DFT results

W (Im-3m, cubic), step running along [01-1] that results from misorientation towards (111) on the (211) surface, 7-fold coordinated W atom (neighbors within 3.28 Å) on the stepped (322) surface with 9.1 Å wide terraces and unreconstructed single-layer steps by DFT (PBEsol) => displacement Δz from the ideal bulk site along the outward normal of the vicinal surface -0.27 Å, average relative bond-length change Δd/d_bulk -4.5 %, εd − EF (occupied states only) -2.15 eV
Ni (Fm-3m), B step (close-packed, with a triangular microfacet) on the (111) surface, unreconstructed, one layer high, from the vicinal (331) surface with terraces 5.0 Å wide, for the Ni atom with 11 neighbours within 2.94 Å by DFT (PBEsol) => displacement Δz from the ideal bulk site along the outward normal of the vicinal surface 0.03 Å, average relative bond-length change Δd/d_bulk -0.3 %, εd − EF (occupied states only) -2.04 eV, magnetic moment on the atom 0.63 Bohr magnetons
FeNi (P4/mmm, tetragonal), (001) face, L10, slab 17.7 Å, cell 1×1, relaxed, d = 1.77 Å at the cut, Ni- and Fe-terminated faces, Ni face, Fe at depth 1.68 Å below the outermost atom by DFT (PBEsol) => outward displacement from the ideal bulk position 0.00 Å, in-plane shift Δr∥ from the bulk lattice site 0.00 Å, Bader effective charge Q 0.27 e, minimum Fe-Ni distance 2.426 Å, magnetic moment on the atom 2.54 Bohr magnetons